| compound | symmetry | case | method | remark | result | measured |
|---|---|---|---|---|---|---|
| Ti2GaC MAX phase | - | - | DFT-PBEsol | - | density 5.524 g/cm³; mean distance to the nearest neighbour 2.271 Å; lattice constant a 3.045 Å; lattice constant c 13.29 Å; mean distance from the Ga site to its 12 nearest neighbours 2.925 Å | a = 3.07, c = 13.52 Å (MAX phase) |
| cubic Pd3Pb | Pm-3m | - | DFT-r2SCAN | - | density of states within about 0.2 eV of the Fermi level 0.300 states/eV per atom; mean Fermi velocity 2.553 10⁵ m/s | - |
| CuAu-type InGaP2 | - | - | mBJ | - | hole mass (harmonic mean over directions) 0.276 m_e | - |
| Ta2NbN3 | R32 | +3.6% biaxial strain in the (0001) plane | DFT-r2SCAN | - | volume 11 Å³ per atom | - |
| D022 NbPd3 | - | - | PBEsol+SOC | - | density of states within about 0.2 eV of the Fermi level 0.465 states/eV per atom; mean Fermi velocity 4.571 10⁵ m/s | - |
| AlIrAgCu | P3m1 | - | DFT-PBEsol | - | density 11.45 g/cm³; mean distance to the nearest neighbour 2.563 Å; lattice constant a 2.785 Å; lattice constant c 8.437 Å; mean distance from the Al site to its 12 nearest neighbours 2.652 Å | - |
| L12 PtCu3 | - | at 3 GPa | DFT-PBE | doubtful | density of states within about 0.2 eV of the Fermi level 0.465 states/eV per atom; mean Fermi velocity 5.161 10⁵ m/s | - |
| 2H-SnS2 | P-3m1 | (0001) in-plane biaxial strain of -0.5% | r2SCAN+D3(BJ) | - | energy relative to the unstrained cell 0.712 meV/atom; mean in-plane stress, positive in tension -0.836 GPa | - |
| hexagonal CdZnS2 | P6_3mc | - | PET-OMat-S (machine-learned potential) | - | volume 23 Å³ per atom | - |
| fcc Al | - | (110) in-plane biaxial strain of -0.5% | MEAM (force field) | - | energy relative to the unstrained cell 0.311 meV/atom; mean in-plane stress, positive in tension -0.605 GPa | - |
| trigonal SiC | P3m1 | uniaxial strain ε = +2% along [1-100] | DFT-PBEsol | - | lattice constant a 3.127 Å; lattice constant c 7.822 Å; density 3.052 g/cm³; mean distance to the nearest neighbour 1.800 Å; shortest distance from Si to its first shell of neighbours 1.888 Å; longest distance from Si to its first shell of neighbours 1.925 Å | unstrained SiC (6H, P63mc): density 3210 kg/m³, or 3.21 g/cm³ (300 K) |
| tetragonal SnGeSi4 | I-4m2 | +4.5% (001) biaxial strain, out-of-plane dimension fixed | DFT-HSE06 | - | calculated smallest direct gap 0.687 eV | - |
| fluorite-type TiH2 | - | -4.5% (001) biaxial strain, out-of-plane dimension fixed | DFT-PBEsol | - | density of states within about 0.2 eV of the Fermi level 0.444 states/eV per atom; mean Fermi velocity 2.168 10⁵ m/s; Drude plasma energy (mean over directions) 3.239 eV; Drude plasma energy (in the basal plane) 3.294 eV; Drude plasma energy (along c) 3.126 eV; resistivity times mean free path, ρλ (mean over directions) 12.11 10⁻¹⁶ Ω m² | - |
| ZrVC2 | P4/mmm | - | SevenNet-l3i5 (machine-learned potential) | - | lowest optical phonon at the zone centre (negative if imaginary) -152.0 cm⁻¹ | - |
| rhombohedral Zn2STe | R3m | uniaxial strain ε = -1% along [0001] | PBE+U | - | volume 24 Å³ per atom | - |
| tetragonal WMoRhAl5 | P4/mmm | - | DFT-r2SCAN | - | density of states within about 0.2 eV of the Fermi level 0.678 states/eV per atom; shear modulus (Hill average) 72.57 GPa; Young's modulus (Hill average) 190.8 GPa; elastic constant C11 235.4 GPa; elastic constant C12 162.8 GPa; elastic constant C13 121.8 GPa | - |
| antiperovskite Ca3GeN | - | - | DFT-r2SCAN | - | energy of formation -0.9 eV per atom | - |
| tetragonal Ru2Ge3 | I4/mmm | - | DFT-PBEsol | - | net moment 0.2 μB per atom | - |
| tetragonal ZrTaCN | P4/mmm | - | DFT (LDA) | - | density of states within about 0.2 eV of the Fermi level 0.318 states/eV per atom; mean Fermi velocity 8.853 10⁵ m/s | - |
| tetragonal InBN2 | P-4m2 | (001) in-plane biaxial strain of +1% | B3LYP | - | calculated smallest direct gap 2.489 eV | - |
| LiNi3H4 | Pm-3m | - | PET-OMAD-S (machine-learned potential) | - | shear modulus (Hill average) 96.44 GPa; Young's modulus (Hill average) 245.1 GPa; highest zone-centre vibration of the computed cell 1256 cm⁻¹; energy of mixing from NiH and LiH in the Fm-3m structure -22.69 meV/atom; Poisson's ratio (Hill average) 0.271; longitudinal speed of sound in a polycrystal 6.939 km/s | - |
| K | Im-3m | - | DFT-PBEsol | - | bulk modulus 4 GPa | bulk modulus 3.3 GPa (bcc) |
| GaAlP2 | P-4m2 | - | DFT-PBE | - | volume 21 Å³ per atom | - |
| tetragonal Al2AsN | P-4m2 | - | DFT (LDA) | - | volume 15 Å³ per atom | - |